- Ni3Zn3GaSb (Amm2), +2.4% biaxial strain in the (001) plane, other dimensions held: WC calculated energy band gap 0.00 eV